Computed values

formula & space group & system & method & maximum PM-phase persistent d-shell moment [μB] & max. d-shell μ_inst [μB] & quasi-particle mass in units of the bare band mass \\
\hline
lithium cobalt nitride LiCoN & No. 31 & +3% biaxial strain parallel to (010) & PBEsol+DMFT & 0.292 & 1.602 & 1.504 \\